Calculated properties

PdTe4 (space group Pmna, orthorhombic) | r2SCAN+rVV10 | colour parameter L*: 83 | a*: 2 | color parameter b*: -1 | chroma in the CIE L*a*b* colour space: 2
Co3Ir5 (space group C2/c, monoclinic) | r2SCAN | maximum ρλ over the transport axes: 13.2 ×10⁻¹⁶ Ω m² | transport spin polarization Pt: -52 %
Zr3Sn (space group Cmcm, orthorhombic) | r2SCAN | mean Zr Bader volume: 19.7 Å³ | mean Sn Bader volume: 30.2 Å³
Y6In2N (space group Fm-3m, cubic) | r2SCAN | heat of formation: -0.76 eV atom⁻¹